First-principles data

a free-standing (112) film of 4 cation layers cut from tetragonal (P42/nmc) ZrO2 (indexed on a 3.6 × 3.6 × 5.2 Å cell, bare) was studied in r2SCAN on r2SCAN+rVV10 geometries (remark: not checked against measurements; the film left that phase as it relaxed, and what it became depends on the search), where its slab energy in excess of the bulk crystal divided by the total area of both surfaces equals 1.421 J/m2, its energy with respect to the bulk monoclinic (P21/c) phase equals 899.8 meV per cation and its unsigned vacuum potential jump ΔV_vac between opposite faces equals 0.00 eV.

a freestanding (001)-oriented Hf0.5Zr0.5O2 thin film 4 cation layers thick, cut from the ferroelectric orthorhombic Pca2_1 phase (polar axis c, Hf and Zr in alternate planes, in-plane lattice relaxed, with areas as cut, bare, faces named by its polarization as cut) was studied in one-shot HSE06 on r2SCAN+rVV10 orbitals and geometries (remark: not checked against measurements; the film left that phase as it relaxed, and what it became depends on the search), where its slab energy in excess of the bulk crystal divided by the total area of both surfaces equals 0.778 J/m2 and its energy with respect to the bulk monoclinic (P21/c) phase equals 387.6 meV per cation.

Within r2SCAN+rVV10, a vacuum-separated HfO2 (112) slab containing 4 cation planes and constructed from the tetragonal structure (space group P42/nmc) (indexed on a 3.6 × 3.6 × 5.2 Å cell, bare) (remark: not checked against measurements; the film left that phase as it relaxed, and what it became depends on the search) is found to have a slab energy in excess of the bulk crystal divided by the total area of both surfaces of 1.765 J/m2, an energy with respect to the bulk monoclinic (P21/c) phase of 1129.2 meV per cation and an unsigned vacuum potential jump ΔV_vac between opposite faces of 0.00 eV.

a free-standing θ-Al2O3(001) slab (C2/m) with 2 cation layers (indexed on a 11.8 × 2.9 × 5.6 Å cell, bare) was studied in LDA on r2SCAN+rVV10 geometries (remark: not checked against measurements; the film left that phase as it relaxed, and what it became depends on the search), where its slab energy in excess of the bulk crystal divided by the total area of both surfaces equals 1.359 J/m2, its energy relative to the bulk α (corundum, R-3c) phase equals 852.5 meV per cation and its unsigned vacuum potential jump ΔV_vac between opposite faces equals 0.00 eV.